Calculated properties

- V₁₅Ru (Pm-3m): LDA density of states within about 0.4 eV of the Fermi level 1.473 states/eV per atom
- LaAl (Cmcm): HSE density of states within about 0.4 eV of the Fermi level 0.488 states/eV per atom, shear modulus (Hill average) 36.99 GPa, Young's modulus (Hill average) 90.69 GPa, Poisson's ratio (Hill average) 0.226, longitudinal speed of sound in a polycrystal 4.496 km/s, transverse speed of sound in a polycrystal 2.675 km/s
- Sr2Pt4Ga3Bi (C222), Zn substituting for Ga (4-fold site), 1 in 9: HSE density of states within about 0.4 eV of the Fermi level 0.353 states/eV per atom
- WPd₂Ag (P4/mmm): HSE density of states within about 0.4 eV of the Fermi level 0.415 states/eV per atom
- BaMg₂Si₂ (I4/mmm), Y_Ba, site fraction 1/5: r²SCAN density of states within about 0.4 eV of the Fermi level 0.320 states/eV per atom
- indium monobismuthide (Cmce), neutral Va_In, 32-atom host supercell: r²SCAN density of states within about 0.4 eV of the Fermi level 0.517 states/eV per atom
- Cu₃Al (P6₃/mmc): r²SCAN density of states within about 0.4 eV of the Fermi level 0.277 states/eV per atom
- V₃Pd₅ (Cmmm): HSE12s density of states within about 0.4 eV of the Fermi level 0.712 states/eV per atom
- MnCoGa₂ (P4/mmm): BEEF-vdW density of states within about 0.4 eV of the Fermi level 0.560 states/eV per atom, spin polarisation near the Fermi level -20.83 %, largest spin moment on one atom 2.739 μB
- Sr₆Mg₂N (Fm-3m), neutral Sr_Mg, 36-atom host supercell: r²SCAN density of states within about 0.4 eV of the Fermi level 0.890 states/eV per atom
- Ti₂MnF₉ (P-3m1), Cl_F (next to 1 Mn and 1 Ti), site fraction 1/27: GGA-PBEsol density of states within about 0.4 eV of the Fermi level 0.431 states/eV per atom, spin polarisation near the Fermi level 72.02 %, net spin moment of the cell 18 μB, largest spin moment on one atom 4.285 μB
- Zr₂Fe₃Si (P6₃/mmc): r2SCAN+rVV10 density of states within about 0.4 eV of the Fermi level 0.465 states/eV per atom, spin polarisation near the Fermi level 4.25 %, largest spin moment on one atom 2.232 μB
- Rh₃Al (P4/mbm), Pb_Al, site fraction 1/8: r²SCAN density of states within about 0.4 eV of the Fermi level 0.806 states/eV per atom
- Mn₄GeS₈ (R-3m), neutral Nᵢ, 26-atom host supercell: BEEF-vdW density of states within about 0.4 eV of the Fermi level 0.560 states/eV per atom, spin polarisation near the Fermi level -19.29 %, net spin moment of the cell 25.5 μB, largest spin moment on one atom 3.717 μB
- xifengite (Fe₅Si₃), Sb_Fe (15-fold site), site fraction 1/20: GGA-PBEsol density of states within about 0.4 eV of the Fermi level 0.819 states/eV per atom, spin polarisation near the Fermi level -32.63 %, largest spin moment on one atom 1.812 μB
- MoPd6Zn (P4/mmm), W substituting for Mo, 1 in 4: GAM density of states within about 0.4 eV of the Fermi level 0.673 states/eV per atom
- B₇N₅P₂ (R3m), Si_P (site 2 of 2), doped with 12.5% silicon: GGA-PBEsol density of states within about 0.4 eV of the Fermi level 0.075 states/eV per atom
- α-elemental tin, Pb_Sn, site fraction 1/32: vdW-DF3-opt1 density of states within about 0.4 eV of the Fermi level 0.107 states/eV per atom
- Ta₃In (P4/mmm): vdW-DF-cx density of states within about 0.4 eV of the Fermi level 0.592 states/eV per atom
- Ca₅Cu₂Cd (Fmmm): HSE12s density of states within about 0.4 eV of the Fermi level 0.569 states/eV per atom
- Y5Rh2Pt (Fmmm), neutral Rh vacancy, 32-atom cell: GGA-PBEsol density of states within about 0.4 eV of the Fermi level 0.926 states/eV per atom
- CaMnRhP₂ (I-4m2): GGA-PBEsol density of states within about 0.4 eV of the Fermi level 0.513 states/eV per atom
- niobium(II) oxide (Pm-3m), Co_Nb, site fraction 1/12: r2SCAN+rVV10 density of states within about 0.4 eV of the Fermi level 0.365 states/eV per atom, spin polarisation near the Fermi level 6.07 %, net spin moment of the cell 2.002 μB, largest spin moment on one atom 1.891 μB
- ordered W₂.₅Mo₀.₅Al (P-4m2), Sn_Al, site fraction 1/8: GGA-PBEsol density of states within about 0.4 eV of the Fermi level 0.418 states/eV per atom
- Ca₆AuZn₅ (C2/m), Mg_Zn (next to 8 Ca), site fraction 1/15: GGA-PBEsol density of states within about 0.4 eV of the Fermi level 0.668 states/eV per atom
- Sc₃Ru₃BP₂ (P-62m), Cu_Ru, doped with 16.7% copper: LDA density of states within about 0.4 eV of the Fermi level 0.375 states/eV per atom
- Ge₄Si₁₁C (Cm), neutral Va_Si (site 2 of 11), 32-atom host supercell: LDA density of states within about 0.4 eV of the Fermi level 0.158 states/eV per atom
- La₂AgSi₂ (C2/m): GGA-PBEsol density of states within about 0.4 eV of the Fermi level 0.647 states/eV per atom
- BaHf₄S₈ (R-3m), neutral Hfᵢ, 26-atom host supercell: r²SCAN density of states within about 0.4 eV of the Fermi level 0.335 states/eV per atom
- Ca₃FeN₃ (Cmcm): vdW-DF-cx density of states within about 0.4 eV of the Fermi level 0.393 states/eV per atom, spin polarisation near the Fermi level 12.64 %, largest spin moment on one atom 1.962 μB
- La2TiRh4Si3 (C222), Zn substituting for Si (4-fold site), 1 in 9: r2SCAN+SOC density of states within about 0.4 eV of the Fermi level 0.665 states/eV per atom
- In2B2As3Sb (Cm): r²SCAN density of states within about 0.4 eV of the Fermi level 0.143 states/eV per atom